## orthorhombic BiBeHf (#63)
r2SCAN+rVV10 results
ρ$_{calc}$: 10.55 g/cm^3
formation energy ΔE$_{cp}$ relative to the most competing phases: -28 meV/atom
E$_{coh}$ per atom: 4.67 eV atom⁻¹
DOS at the Fermi level: 0.32 per eV per atom

## FeCo4 (I4/m)
r²SCAN results
K$_{0}$: 202 GPa

## orthorhombic TaAl$_{3}$LaSr$_{3}$O$_{12}$ (#38)
r²SCAN results
formation energy per atom: -3.27 eV atom⁻¹

## rhombohedral Au$_{12}$Pd$_{5}$Ca$_{2}$ (#166)
r²SCAN results
ρ$_{calc}$: 13.89 g/cm^3
formation energy ΔE$_{cp}$ relative to the most competing phases: 30 meV/atom
E$_{coh}$ per atom: 3.77 eV atom⁻¹
DOS at the Fermi level: 0.31 per eV per atom